When W substituting for Ni in Ni2SiO4 (Fd-3m) (25% W) is calculated with r²SCAN+rVV10, the net spin moment of the cell is 8 μB.

When a neutral vacant O site (site 1 of 3) in orthorhombic Hf2PbCaO6 (Imm2) (40-atom cell) is calculated with DFT (r2SCAN), the calculated widest gap near the Fermi level is 2.028 eV and the calculated gap between filled and empty levels is 1.416 eV.

When orthorhombic GaMn2ZrHf3Sb2 (Amm2) is calculated with DFT (PBEsol) (remark: not the ground state), the mean distance from Mn to its 11 nearest neighbours is 3.063 Å.

We ran DFT (PBEsol) on C on the Ge site (next to 4 Si) in monoclinic Sn3Ge2Si7 (Cm) (1 in 6) and found that its density of states within about 0.4 eV of the Fermi level is 0.167 states/eV per atom.